Simulation summary

F_O in rutile titanium dioxide was studied in DD-RSH-CAM, where its d_NN(F–Ti) at q = +1 equals 2.11 Å, its F dopant offset from the lattice site at q = +1 equals 0.03 Å, its d_NN(F–Ti) at q = 0 equals 2.09 Å and its F dopant offset from the lattice site at q = 0 equals 0.04 Å.